* bare Cu(100), ordered monolayer of the thiol C8H18S (R-SH → RS* + ½ H2, R = octyl), 5.26 molecules per nm², 2 per cell: r²SCAN+rVV10 on rev-vdW-DF2 geometries (remark: not checked against measurements) work function Φ of the uncoated substrate 4.66 eV